monoclinic (P21/c) Hf0.5Zr0.5O2 with La on 9.38% of the cation sites and P on 9.38% of the cation sites, stress-free, one quasi-random Hf13Zr13La3P3O64 cell by r2SCAN+rVV10 -> effective coordination number of phosphorus 4.0, d_mean(P), bond length 1.558 Å, effective coordination number of oxygen 2.7, d_mean(O), bond length 2.018 Å